Within transition-state theory on optB88-vdW//r2SCAN+rVV10, the reaction O-H* + Mo(NMe2)4 → O-Mo(NMe2)3* + HNMe2 (Mo(NMe2)4 = tetrakis(dimethylamido)molybdenum) on a-HfO2 with an OH site density of 6.7 sites/nm² (surface cell area 1.19 nm², p = 10 Pa) (remark: not checked against measurements; one patch of a glass that a learned potential made; the path was followed in a higher electronic state) is found to have an activation energy from the local Arrhenius slope for gaseous product desorption at 250 °C of 0.77 eV and a log10(k_des/s⁻¹) of the gaseous product at 250 °C of 10.7.
The reaction C2H2N3* + H2O → triazole + OH* at a full inhibitor layer of 1,2,4-triazole (bound by triazole + NH2* → C2H2N3* + NH3; 3.4 per nm²) on amorphous Si3N4, surface groups: 4.3 NH2/nm² + 4.3 NH/nm² (surface cell area 1.16 nm², p = 10 Pa) was studied in transition-state theory on HSE06-D3(BJ)//r2SCAN+rVV10 (remark: r2SCAN+rVV10 missed its lab check on layers' densities and losses; its edge-sharing tetrahedra may be unusually reactive; one patch of a glass that a learned potential made; the slab has a lower form), where its activation energy from the local Arrhenius slope for gaseous product desorption at 250 °C equals 0.98 eV and its log10(k_des/s⁻¹) of the gaseous product at 250 °C equals 7.3.
Within transition-state theory on HSE06-D3(BJ)//r2SCAN+rVV10, the reaction C10H23OSi* + H* → C10H24OSi at a full inhibitor layer of (dimethylamino)dimethyl(octyl)silane (bound by SiMe2(nOct)(NMe2) + H* → SiC10H23* + C2H7N; 2.8 per nm²) on amorphous SiO2 with 4.1 OH per nm² (1.45 nm² cell) (remark: r2SCAN+rVV10 missed its lab check on layers' densities and losses; one patch of a glass that a learned potential made; the slab has a lower form; with estimated vibrations) is found to have an activation energy from the local Arrhenius slope for gaseous product desorption at 250 °C of 1.12 eV and a log10(k_des/s⁻¹) of the gaseous product at 250 °C of 8.6.
Within transition-state theory on r2SCAN+rVV10, the reaction F* + MoCl5 → Cl* + MoFCl4 on F-covered TiN(111) with all sites of the next N plane occupied by F (surface cell area 0.93 nm², p = 10 Pa) (remark: not checked against measurements; with estimated vibrations) is found to have an activation energy from the local Arrhenius slope for gaseous product desorption at 250 °C of 1.04 eV, a log10 of the pre-exponential factor for product desorption in s⁻¹ at 250 °C of 17.9 and a log10(k_des/s⁻¹) of the gaseous product at 250 °C of 7.9.
The reaction Mo(PhEt)(PhEt·H)* + H2 → MoH(PhEt)* + PhEt·H2 on amorphous Al2O3 carrying chemisorbed O-Mo(PhEt)(PhEt·H)* (from Mo(PhEt)2 + O-H*, H added to one PhEt), 7.2 OH per nm² (surface cell area 2.22 nm², p = 10 Pa) was studied in transition-state theory on HSE06-D3(BJ)//r2SCAN+rVV10 (remark: not checked against measurements; one patch of a glass that a learned potential made; the slab has a lower form; with estimated vibrations), where its activation energy from the local Arrhenius slope for gaseous product desorption at 250 °C equals 1.05 eV and its log10(k_des/s⁻¹) of the gaseous product at 250 °C equals 9.3.
The reaction C6H11O* + H* → C6H12O at a full inhibitor layer of 3-hexyne (bound by hexyne + H* → C6H11*; 2.8 per nm²) on wurtzite CoO(0001) with 5.7 bridging OH per nm² (a model of native cobalt oxide) (cell footprint 1.40 nm²) was studied in transition-state theory on optB88-vdW//r2SCAN+rVV10 (remark: r2SCAN+rVV10 missed its lab check on layers' densities and losses; this method nearly closes the oxide's gap), where its activation energy from the local Arrhenius slope for gaseous product desorption at 250 °C equals 0.83 eV and its log10(k_des/s⁻¹) of the gaseous product at 250 °C equals 10.5.
The reaction [C4H10O3P]* + Ru(tmm)(CO)3 → [C4H10O3P]Ru(tmm)(CO)2* + CO (Ru(tmm)(CO)3 = tricarbonyl(trimethylenemethane)ruthenium) at a full inhibitor layer of butylphosphonic acid (bound by BuPO3H2 + OH* → PC4H10O3* + H2O; 4.7 per nm²) on amorphous Ta2O5 with 4.7 OH per nm² (1.27 nm² cell, gas at 10 Pa) was studied in transition-state theory on optB88-vdW//r2SCAN+rVV10 (remark: not checked against measurements; one patch of a glass that a learned potential made; the separated products may be too high; the slab has a lower form; with estimated vibrations), where its activation energy from the local Arrhenius slope for gaseous product desorption at 250 °C equals 0.15 eV and its log10(k_des/s⁻¹) of the gaseous product at 250 °C equals 11.1.
Within transition-state theory on optB88-vdW//r2SCAN+rVV10, the reaction C3H8ClSi* + H2O → SiMe3Cl + OH* at a full inhibitor layer of chlorotrimethylsilane (bound by SiMe3Cl → SiC3H8Cl* + ½ H2; 2.5 per nm²) on clean Ru(0001) surface (surface cell area 1.57 nm², p = 10 Pa) (remark: r2SCAN+rVV10 missed its lab check on layers' densities and losses; other bonds change too; some of the layer's molecules broke further as it was packed) is found to have an activation energy from the local Arrhenius slope for gaseous product desorption at 250 °C of 0.76 eV and a log10(k_des/s⁻¹) of the gaseous product at 250 °C of 8.8.